Simulation summary

monoclinic HfO2 (space group No. 14), Hf-site Ti, charge -1, spin 1/2, about C1 symmetry, nucleus: Ti with 7 O at 2.03 to 2.32 Å, part of the defect and with the most spin
functional: DD-PBE0 on HSE06 geometries
remark: transition-metal guests' couplings missed their lab check; the orbital term is left out, and may be large
axial ⁴⁷Ti hyperfine coupling b (A∥ = a + 2b): 16.5 MHz

wurtzite GaN (space group No. 186), Ti in an interstitial position, charge +1, spin 3/2, about C3v symmetry, nucleus: Ti with 6 N at 2.18 to 2.38 Å and 6 Ga at 2.34 to 2.56 Å, part of the defect and with the most spin
functional: PBEsol on HSE06 geometries
remark: transition-metal guests' couplings missed their lab check; the ground state is unsure; the orbital term is left out, and may be large
axial ⁴⁷Ti hyperfine coupling b (A∥ = a + 2b): 0.28 MHz

rutile (O2Ti), O-site F, charge 0, spin 1/2, about Cs symmetry, nucleus: Ti with 6 O at 1.92 to 2.00 Å, 3.5 Å from the atom with the most spin
functional: HSE06 hybrid DFT
remark: hardly checked against measurements for such a metal; the orbital term is left out, and may be large
axial ⁴⁷Ti hyperfine coupling b (A∥ = a + 2b): -0.52 MHz

β-Si3N4 (space group P63/m), interstitial Ti, charge +2, spin 1, about S6 symmetry, nucleus: Ti with 6 N at 2.39 Å, part of the defect and with the most spin
functional: r²SCAN on HSE06 geometries
remark: transition-metal guests' couplings missed their lab check; the orbital term is left out, and may be large; in a test radical the isotropic part was over 25% off the all-electron value
axial ⁴⁷Ti hyperfine coupling b (A∥ = a + 2b): -0.38 MHz